Computed values

Formula, Symmetry, Case, Theory, Volume [Å3/atom]
Ga2Te5, Cc, -, r2SCAN+rVV10, 32
MgSi0.25Ge0.75As2, I-42d, random solid solution, r2SCAN, 24